freestanding (001)-oriented Hf₀.₅Zr₀.₅O₂ thin film 6 cation layers thick, cut from the ferroelectric orthorhombic Pca2_1 phase, polar axis c, Hf and Zr in alternate planes, 1×2 cell, with 2 × (OH⁻ added on the positive face and H⁺ added on the negative face), doped with 1 Ce for Hf per 53 Å² cell, dopants in the outermost cation layer at the polarization's positive face; LDA on r²SCAN+rVV10 geometries (remark: not checked against measurements); solution energy (taking up fluorite CeO2 and giving off monoclinic HfO2) -0.205 eV per Ce